Crystal; System; Theory; Remark; Result
non-crystalline In-Zn oxide of metal composition In:Zn = 1:3; O atom (bonded to 1 In and 3 Zn at 1.93 to 2.10 Å), non-defective cell, melt-quench realization 1; LAK on r2SCAN geometries; "such values missed their lab check; a learned potential made the glass"; ¹⁷O NMR quadrupolar coupling parameter C_Q -1.70 MHz
amorphous In-Zn oxide (In:Zn = 2:1); "O atom (bonded to 2 In and 2 Zn; 3.54 Å from the defect) at interstitial H (charge -1; as a hydroxyl; nearest metals In at 2.6 Å, Zn at 2.7 Å, In at 2.7 Å, In at 2.7 Å and Zn at 2.8 Å)"; r²SCAN; "such values missed their lab check; a learned potential made the glass; it may ionize in a larger cell; metals trap two of the electrons, and in HSE06 such forms are almost never as stable as charge +1; the sign means little, as η is near 1"; "¹⁷O NMR quadrupolar coupling parameter C_Q 2.78 MHz; asymmetry parameter η of the electric field gradient tensor 0.98"
amorphous multicomponent oxide with In, Ga and Zn cations in a mole ratio of 1:3:2; "O atom (bonded to 1 In and 2 Ga; to 2 In and 2 Ga without the defect; 3.23 Å from the defect) at an O vacancy (charge 0; the missing O was bonded to 2 In, 1 Ga and 1 Zn; nearest metals In at 1.8 Å, In at 1.9 Å, Ga at 2.2 Å, Zn at 2.5 Å and Ga at 3.6 Å)"; r²SCAN; "such values missed their lab check; a learned potential made the glass"; "¹⁷O NMR quadrupolar coupling parameter C_Q 5.30 MHz; asymmetry parameter η of the electric field gradient tensor 0.35"
amorphous InGaZnO4 (cooled at 3 K/ps); "O atom (bonded to 1 In, 2 Ga and 1 Zn; 3.07 Å from the defect) at interstitial H (charge -1; as H on metal; nearest metals In at 1.8 Å, Ga at 1.9 Å, Ga at 2.5 Å, Ga at 2.8 Å and In at 3.8 Å)"; HSE06 on r2SCAN geometries; "such values missed their lab check; a learned potential made the glass; usually not the lowest form at this charge; includes a lasting rearrangement of the glass"; ¹⁷O NMR quadrupolar coupling parameter C_Q -2.55 MHz
amorphous multicomponent oxide with In, Ga and Zn cations in a mole ratio of 4:2:3; "O atom (bonded to 4 In; 3.18 Å from the defect) at an O vacancy (charge 0; the missing O was bonded to 2 In, 1 Ga and 1 Zn; nearest metals In at 1.7 Å, Zn at 1.9 Å, In at 2.5 Å, Ga at 2.6 Å and Zn at 3.5 Å)"; HSE06 on r2SCAN geometries; "such values missed their lab check; a learned potential made the glass; it may ionize in a larger cell"; ¹⁷O NMR quadrupolar coupling parameter C_Q 1.46 MHz
non-crystalline In-Ga oxide of metal composition In:Ga = 1:1; "O atom (bonded to 1 In and 2 Ga; 3.05 Å from the defect) (the lower in coupling of 2 such) at an O vacancy (charge +2; the missing O was bonded to 1 In and 2 Ga; nearest metals In at 2.1 Å, Ga at 2.2 Å, Ga at 2.3 Å, Ga at 2.7 Å and Ga at 3.2 Å)"; LAK on r2SCAN geometries; "such values missed their lab check; a learned potential made the glass; includes a lasting rearrangement of the glass"; ¹⁷O NMR quadrupolar coupling parameter C_Q 4.41 MHz
amorphous multicomponent oxide with In, Ga and Zn cations in a mole ratio of 1:3:6; "O atom (bonded to 4 Zn; 2.87 Å from the defect) at an O vacancy holding one H (charge -1; as H on metal; the missing O was bonded to 1 In, 2 Ga and 1 Zn; nearest metals Ga at 1.7 Å, Ga at 1.7 Å, Zn at 1.9 Å, In at 2.6 Å and Ga at 3.2 Å)"; HSE06 on r2SCAN geometries; "such values missed their lab check; a learned potential made the glass; metals trap two of the electrons, and in HSE06 such forms are almost never as stable as charge +1"; ¹⁷O NMR quadrupolar coupling parameter C_Q -1.18 MHz
non-crystalline Ga-Zn oxide of metal composition Ga:Zn = 2:1; "O atom (bonded to 3 Ga; 3.16 Å from the defect) at an O vacancy holding two H (charge +2; as one H on metal and a hydroxyl; the missing O was bonded to 3 Ga; nearest metals Ga at 1.6 Å, Ga at 2.0 Å, Ga at 2.7 Å, Ga at 3.4 Å and Ga at 3.4 Å)"; LAK on r2SCAN geometries; "such values missed their lab check; a learned potential made the glass; includes a lasting rearrangement of the glass"; ¹⁷O NMR quadrupolar coupling parameter C_Q 4.95 MHz
amorphous multicomponent oxide with In, Ga and Zn cations in a mole ratio of 1:2:1; "O atom (neighbours Ga at 1.86 Å (which has 4 O), Ga at 1.92 Å (5 O), In at 2.08 Å (6 O); 2.45 Å from the defect) at interstitial H (charge -1; as H on metal; nearest metals Zn at 1.7 Å, Ga at 1.9 Å, Ga at 2.5 Å, Ga at 2.8 Å and Zn at 3.1 Å)"; HSE06 on r2SCAN geometries; "such values missed their lab check; a learned potential made the glass; usually not the lowest form at this charge; includes a lasting rearrangement of the glass"; "¹⁷O NMR quadrupolar coupling parameter C_Q 4.54 MHz; asymmetry parameter η of the electric field gradient tensor 0.73"
amorphous multicomponent oxide with In, Ga and Zn cations in a mole ratio of 3:1:2; "O atom (bonded to 3 In and 1 Zn; 2.76 Å from the defect) at an O vacancy (charge 0; the missing O was bonded to 1 In and 3 Zn; nearest metals In at 1.7 Å, Zn at 2.0 Å, Zn at 2.3 Å, Zn at 2.5 Å and Zn at 3.4 Å)"; LAK on r2SCAN geometries; "such values missed their lab check; a learned potential made the glass; it may ionize in a larger cell"; ¹⁷O NMR quadrupolar coupling parameter C_Q -3.04 MHz
amorphous multicomponent oxide with In, Ga and Zn cations in a mole ratio of 4:1:1; "O atom (bonded to 3 In and 1 Ga; 2.98 Å from the defect) at an O vacancy holding one H (charge +1; as H on metal; the missing O was bonded to 1 In and 2 Ga; nearest metals Ga at 1.8 Å, In at 2.3 Å, Ga at 2.7 Å, In at 3.6 Å and In at 3.6 Å)"; r²SCAN; "such values missed their lab check; a learned potential made the glass"; "¹⁷O NMR quadrupolar coupling parameter C_Q -1.36 MHz; asymmetry parameter η of the electric field gradient tensor 0.87"
amorphous multicomponent oxide with In, Ga and Zn cations in a mole ratio of 3:1:1; "O atom (bonded to 4 In; 3.34 Å from the defect) at an O vacancy (charge 0; the missing O was bonded to 4 In; nearest metals In at 1.9 Å, In at 2.0 Å, In at 2.6 Å, In at 2.6 Å and In at 3.6 Å)"; LAK on r2SCAN geometries; "such values missed their lab check; a learned potential made the glass"; ¹⁷O NMR quadrupolar coupling parameter C_Q 2.52 MHz
amorphous In-Ga-Zn oxide (In:Ga:Zn = 2:1:1); "O atom (neighbours Zn at 1.92 Å (which has 3 O), In at 2.10 Å (5 O), In at 2.12 Å (6 O); 2.68 Å from the defect) at interstitial H (charge -1; as H on metal; nearest metals Zn at 1.7 Å, Zn at 1.7 Å, In at 2.5 Å, Ga at 3.0 Å and Zn at 3.2 Å)"; r²SCAN; "such values missed their lab check; a learned potential made the glass; usually not the lowest form at this charge"; "¹⁷O NMR quadrupolar coupling parameter C_Q 4.77 MHz; asymmetry parameter η of the electric field gradient tensor 0.47"
amorphous multicomponent oxide with In, Ga and Zn cations in a mole ratio of 1:1:2; "O atom (bonded to 1 In, 1 Ga and 2 Zn; 2.82 Å from the defect) at an O vacancy holding two H (charge 0; as two H on metals; the missing O was bonded to 2 In and 2 Zn; nearest metals Zn at 1.8 Å, In at 2.2 Å, In at 2.4 Å, Zn at 3.0 Å and Ga at 3.4 Å)"; LAK on r2SCAN geometries; "such values missed their lab check; a learned potential made the glass"; ¹⁷O NMR quadrupolar coupling parameter C_Q -3.07 MHz
amorphous multicomponent oxide with In, Ga and Zn cations in a mole ratio of 5:1:3; O atom (bonded to 1 In, 1 Ga and 1 Zn at 1.83 to 2.12 Å), non-defective cell, melt-quench realization 2; r2SCAN with semicore states; "such values missed their lab check; a learned potential made the glass"; ¹⁷O NMR quadrupolar coupling parameter C_Q 4.54 MHz
amorphous multicomponent oxide with In, Ga and Zn cations in a mole ratio of 3:2:1; O atom (bonded to 1 In and 2 Ga at 1.82 to 2.22 Å), non-defective cell, melt-quench realization 2; LAK on r2SCAN geometries; "such values missed their lab check; a learned potential made the glass"; ¹⁷O NMR quadrupolar coupling parameter C_Q 5.01 MHz
amorphous Ga-Zn oxide (Ga:Zn = 1:1); "O atom (bonded to 1 Ga and 3 Zn; 3.13 Å from the defect) at interstitial H (charge +1; as a hydroxyl; nearest metals Ga at 2.4 Å, Ga at 2.5 Å, Ga at 2.5 Å, Zn at 2.6 Å and Zn at 2.7 Å)"; HSE06 on r2SCAN geometries; "such values missed their lab check; a learned potential made the glass"; ¹⁷O NMR quadrupolar coupling parameter C_Q -2.63 MHz
non-crystalline In-Zn oxide of metal composition In:Zn = 5:1; "O atom (bonded to 3 In; 3.01 Å from the defect) at an O vacancy holding one H (charge -1; as H on metal; the missing O was bonded to 3 In; nearest metals In at 1.9 Å, In at 2.0 Å, In at 2.4 Å, In at 2.7 Å and Zn at 4.0 Å)"; LAK on r2SCAN geometries; "such values missed their lab check; a learned potential made the glass; the structure isn't a minimum in HSE06; it may ionize in a larger cell; metals trap two of the electrons, and in HSE06 such forms are almost never as stable as charge +1"; ¹⁷O NMR quadrupolar coupling parameter C_Q 3.86 MHz
non-crystalline In-Ga oxide of metal composition In:Ga = 1:2; O atom (bonded to 2 In and 2 Ga at 1.91 to 2.28 Å), non-defective cell, melt-quench realization 2; HSE06 on r2SCAN geometries; "such values missed their lab check; a learned potential made the glass"; ¹⁷O NMR quadrupolar coupling parameter C_Q 2.49 MHz
non-crystalline In-Ga oxide of metal composition In:Ga = 1:5; "O atom (bonded to 3 Ga; 2.75 Å from the defect) (the higher in coupling of 2 such) at an O vacancy holding one H (charge -1; as H on metal; the missing O was bonded to 3 Ga; nearest metals Ga at 1.6 Å, In at 1.8 Å, Ga at 2.1 Å, Ga at 3.1 Å and Ga at 3.4 Å)"; LAK on r2SCAN geometries; "such values missed their lab check; a learned potential made the glass; metals trap two of the electrons, and in HSE06 such forms are almost never as stable as charge +1"; ¹⁷O NMR quadrupolar coupling parameter C_Q 5.78 MHz
amorphous In-Ga-Zn oxide (In:Ga:Zn = 1:1:4); O atom (bonded to 3 Ga at 1.87 to 1.92 Å), defect-free, quenched sample 3; LAK on r2SCAN geometries; "such values missed their lab check; a learned potential made the glass"; ¹⁷O NMR quadrupolar coupling parameter C_Q 5.15 MHz
amorphous In-Ga oxide (In:Ga = 3:1); "O atom (bonded to 3 In and 1 Ga; 2.78 Å from the defect) at an O vacancy (charge +2; the missing O was bonded to 4 In; nearest metals In at 2.0 Å, In at 2.2 Å, In at 2.3 Å, In at 3.0 Å and Ga at 3.2 Å)"; HSE06 on r2SCAN geometries; "such values missed their lab check; a learned potential made the glass"; ¹⁷O NMR quadrupolar coupling parameter C_Q 4.50 MHz
amorphous multicomponent oxide with In, Ga and Zn cations in a mole ratio of 2:3:1; "O atom (bonded to 2 Ga and 1 Zn; 2.98 Å from the defect) at an O vacancy holding two H (charge 0; as two H on metals; the missing O was bonded to 1 In and 2 Ga; nearest metals Ga at 1.8 Å, In at 2.1 Å, Ga at 2.5 Å, Zn at 3.3 Å and Ga at 3.4 Å)"; LAK on r2SCAN geometries; "such values missed their lab check; a learned potential made the glass"; ¹⁷O NMR quadrupolar coupling parameter C_Q 5.07 MHz
amorphous multicomponent oxide with In, Ga and Zn cations in a mole ratio of 1:4:1; "O atom (bonded to 2 Ga and 1 Zn; 3.60 Å from the defect) at an O vacancy (charge 0; the missing O was bonded to 1 In and 1 Ga; nearest metals Ga at 1.6 Å, In at 1.7 Å, Ga at 2.8 Å, Zn at 3.0 Å and Ga at 3.7 Å)"; HSE06 on r2SCAN geometries; "such values missed their lab check; a learned potential made the glass"; ¹⁷O NMR quadrupolar coupling parameter C_Q -3.90 MHz